Calculated properties

When LiNbIr6 (Fm-3m) is calculated with r2SCAN, the bulk modulus B is 295 GPa.